Simulation summary

At the r²SCAN level, AcPdSi3 (I4mm) shows a R at λ = 450 nm of 53 %, a R at λ = 550 nm of 55 %, a R at λ = 633 nm of 52 % and a R at λ = 650 nm of 52 %.